| crystal | case | functional | remark | result |
|---|---|---|---|---|
| tetragonal (P42/nmc) ZrO2 with N on 3.12% of the anion sites and compensating vacancies on 1.56% of the O sites | clamped to the polar phase's (111) plane at +2% biaxial strain, in its own lowest orientation, Zr32O61N2 cell | PBEsol | the same calculation in r2SCAN+rVV10 missed its lab check; the tetragonal cell is distorted, and is tetragonal only on average; functionals disagree widely | tr(ε^S)/3 (static, relative) 39.4; out-of-plane static dielectric constant (constant strain, fourfold axis ~55° from the surface normal) 31.1; minimum principal value of the static relative permittivity tensor at fixed strain 20.8; intermediate principal clamped static permittivity ε^S 39.2; maximum principal value of the clamped static dielectric tensor (constant strain) 58.2 |
| t-ZrO2:Sc (P42/nmc) with 6.25% Sc on the cation sublattice and 1.56% charge-compensating V_O on the O sublattice | clamped to the polar phase's (111) plane at +1% biaxial strain, in its own lowest orientation, one quasi-random Zr30Sc2O63 cell | LDA | the same calculation in r2SCAN+rVV10 missed its lab check | tr(ε^S)/3 (static, relative) 41.5; out-of-plane static dielectric constant (constant strain, fourfold axis ~55° from the surface normal) 32.4; minimum principal value of the static relative permittivity tensor at fixed strain 20.8; intermediate principal clamped static permittivity ε^S 42.4; maximum principal value of the clamped static dielectric tensor (constant strain) 61.4 |
| t-Hf0.5Zr0.5O2:Nd (P42/nmc) with 18.8% Nd on the cation sublattice and 4.69% charge-compensating V_O on the O sublattice | stress-free, one quasi-random Hf13Zr13Nd6O61 cell | r2SCAN | the same calculation in r2SCAN+rVV10 missed its lab check; the tetragonal cell is distorted, and is tetragonal only on average; the cell is held, and may deform if free; nearer to cubic than to tetragonal | tr(ε^S)/3 (static, relative) 30.7; minimum principal value of the static relative permittivity tensor at fixed strain 27.4; intermediate principal clamped static permittivity ε^S 31.0; maximum principal value of the clamped static dielectric tensor (constant strain) 33.6 |
| t-ZrO2:Er (P42/nmc) with 18.8% Er on the cation sublattice and 4.69% charge-compensating V_O on the O sublattice | stress-free, one quasi-random Zr26Er6O61 cell | LDA | the same calculation in r2SCAN+rVV10 missed its lab check; the tetragonal cell is distorted, and is tetragonal only on average; nearer to cubic than to tetragonal | tr(ε^S)/3 (static, relative) 30.9; minimum principal value of the static relative permittivity tensor at fixed strain 28.5; intermediate principal clamped static permittivity ε^S 29.8; maximum principal value of the clamped static dielectric tensor (constant strain) 34.3 |
| tetragonal (P42/nmc) Hf0.5Zr0.5O2 with Yb on 18.8% of the cation sites and compensating vacancies on 4.69% of the O sites | stress-free, one quasi-random Hf13Zr13Yb6O61 cell | HSE06 | the same calculation in r2SCAN+rVV10 missed its lab check; the tetragonal cell is distorted, and is tetragonal only on average; nearer to cubic than to tetragonal | tr(ε^S)/3 (static, relative) 28.6; minimum principal value of the static relative permittivity tensor at fixed strain 26.3; intermediate principal clamped static permittivity ε^S 28.0; maximum principal value of the clamped static dielectric tensor (constant strain) 31.6 |
| t-ZrO2:Gd (P42/nmc) with 6.25% Gd on the cation sublattice and 1.56% charge-compensating V_O on the O sublattice | clamped to the polar phase's (001) plane at +1% biaxial strain, in its own lowest orientation, one quasi-random Zr30Gd2O63 cell | r2SCAN+rVV10 | this method missed its lab check; functionals disagree widely | tr(ε^S)/3 (static, relative) 63.3; strain-clamped static relative permittivity normal to the film, fourfold axis perpendicular to the film normal 77.9; minimum principal value of the static relative permittivity tensor at fixed strain 20.1; intermediate principal clamped static permittivity ε^S 63.9; maximum principal value of the clamped static dielectric tensor (constant strain) 105.8 |
| Pca21-phase ZrO2 doped with 3.12% La and 3.12% Ga (cation-site basis) and containing 1.56% compensating O vacancies (O-site basis) | stress-free, one quasi-random Zr30LaGaO63 cell | LDA | - | tr(ε^S)/3 (static, relative) 24.9; static k value along the long a-axis at fixed strain 22.1; clamped static relative permittivity along b 26.0; εc at fixed strain (static, polar axis) 26.7 |
| lanthanum-doped ZrO2 in the polar Pca2_1 phase, La on 6.25% of cation sites with compensating V_O on 1.56% of O sites | (001) film at -2% biaxial strain, one quasi-random Zr30La2O63 cell | r2SCAN | not checked against measurements | tr(ε^S)/3 (static, relative) 25.8; out-of-plane static dielectric constant at fixed strain 30.4; mean optical dielectric constant 5.00; static k value along the long a-axis at fixed strain 21.5; clamped static relative permittivity along b 25.5; εc at fixed strain (static, polar axis) 30.4 |
| Hf0.5Zr0.5O2:Al,F (P21/c monoclinic) with 12.5% cation-site Al and 6.25% anion-site F | stress-free, one quasi-random Hf14Zr14Al4O60F4 cell | LDA | - | tr(ε^S)/3 (static, relative) 17.5; minimum principal value of the static relative permittivity tensor at fixed strain 14.9; intermediate principal clamped static permittivity ε^S 18.1; maximum principal value of the clamped static dielectric tensor (constant strain) 19.5 |
| HfO2:Ta,N (P21/c monoclinic) with 12.5% cation-site Ta and 6.25% anion-site N | stress-free, one quasi-random Hf28Ta4O60N4 cell | HSE06 | - | tr(ε^S)/3 (static, relative) 18.4; minimum principal value of the static relative permittivity tensor at fixed strain 15.2; intermediate principal clamped static permittivity ε^S 19.7; maximum principal value of the clamped static dielectric tensor (constant strain) 20.4 |
| monoclinic HfO2 (P21/c) | clamped to the polar phase's (011) plane at -1% biaxial strain, in its own lowest orientation | r2SCAN | not checked against measurements | tr(ε^S)/3 (static, relative) 21.7; static permittivity normal to the film (at fixed strain, with its long axis at about 45° to the film's normal, its twofold axis in the film's plane and the normal within its acute angle) 17.9; mean optical dielectric constant 4.54; minimum principal value of the static relative permittivity tensor at fixed strain 15.6; intermediate principal clamped static permittivity ε^S 22.6; maximum principal value of the clamped static dielectric tensor (constant strain) 26.9 |
| tetragonal (P42/nmc) ZrO2 with Y on 3.12% of the cation sites and Ta on 3.12% of the cation sites | stress-free, one quasi-random Zr30YTaO64 cell | HSE06 | the same calculation in r2SCAN+rVV10 missed its lab check; functionals disagree widely | tr(ε^S)/3 (static, relative) 62.9; minimum principal value of the static relative permittivity tensor at fixed strain 19.3; intermediate principal clamped static permittivity ε^S 74.1; maximum principal value of the clamped static dielectric tensor (constant strain) 95.4 |